Simulation summary

Crystal	Space group	System	Functional	Result
VMn2Ge	P4/mmm	-	PBEsol	volume per atom 11.6 Å³ per atom
MnCuS2	R-3m	-	PET-OMat-S (machine-learned potential)	volume per atom 17.0 Å³ per atom
Gd₂B₃C₂	#65	+0.75% uniaxial strain along [001]	r2SCAN+SOC	density of states N(E) averaged over approximately EF ± 0.2 eV 0.260 states/eV per atom; largest local spin magnetic moment μ_spin 6.797 Bohr magnetons; magnitude of the largest atomic orbital magnetic moment 0.008 Bohr magnetons
C₁₀H₅ClS₃	#2	-	HSE06+D3	computed lowest direct band-gap energy E_dir 2.083 eV; harmonic mean of the directional hole effective masses 4.944 m_0